Calculated properties

crystal  space group  system  theory  remark  result
Cd3(BO3)2  C2/m  -  r2SCAN  -  net magnetic moment μ 0.00 μB per atom
cubic tantalum carbide  -  -  r2SCAN  -  electrical resistivity of a square nanowire 8 nm wide at 300 K (r2SCAN) 24.0 micro-ohm cm
tetragonal zinc cadmium thiocyanate  I-4  -  r2SCAN  without LO-TO splitting  highest optical phonon frequency at Γ 2225 cm^-1
hexagonal As1 Ba2 Cl1  P63/mmc  -  r2SCAN+rVV10  -  rigidity modulus 14.4 GPa; Young's modulus (Y) 37 GPa
cubic Bi1 Ga1 S2  Fd-3m  -  r2SCAN+D4  -  net magnetic moment μ 0.00 μB per atom
monoclinic F4 Na1 Nb1 O1  Cc  -  r2SCAN+rVV10  -  volume 14.7 A^3/atom
rhombohedral thallium lead trichloride  R3c  -  r2SCAN, of the electrons alone, at long wavelengths  -  double refraction 0.056; n 2.012
rhombohedral Ca1 I3 Rb1  R-3c  temperature: 300  self-consistent phonons (a learned potential corrected by PBEsol, on DFT's structure as the potential relaxed it when warm)  -  lowest static phonon frequency in the superlattice at 300 K (SCPH, PBEsol-corrected potential) -4 cm^-1; static frequency of the softest cell-doubling phonon at 300 K (SCPH, PBEsol-corrected potential) 4 cm^-1; static frequency ω of the lowest-lying q = 0 optical phonon at T = 300 K by SCPH on a PBEsol-corrected potential -4 cm^-1; anharmonicity measure σ^A at 300 K (SCPH, structure relaxed with a PBEsol-corrected MLIP) 0.44; V(300 K) from SCPH with a PBEsol-corrected MLIP 44.22 A^3/atom; phonon free energy F_ph (300 K, SCPH, PBEsol-corrected machine-learning force field) -102.4 meV per atom
orthorhombic Cs3 Ga1 O6 W1  Cmc21  -  r2SCAN  -  heat of formation -2.21 eV/atom
trigonal C1 Sb1 Sn1  P-3m1  -  a learned potential, on a structure that the potential relaxed and DFT didn't  -  MLIP-relaxed volume (no DFT relaxation) 23.00 A^3/atom; energy of formation ΔE_f from a machine-learned interatomic potential at the geometry optimized with that potential rather than DFT 0.047 eV/atom; machine-learned force field energy above the hull of competing phases (MLFF-optimised geometry, not optimised by DFT) 70 meV per atom
trigonal Cu1 Ni1 Sb2  P-3m1  -  phonons alone in r2SCAN, at 300 K  -  mean free path of conduction electrons at 300 K with the r2SCAN meta-GGA 13.4 nm
Ta4NiSi  P4/mcc  -  r2SCAN, from the Fermi surface  -  average plasma frequency ω_p 2.49 eV